Simulation summary

In2 N1 Ni6 (space group Fm-3m) | SevenNet-0 (machine-learned potential) | ΔHf -0.10 eV atom⁻¹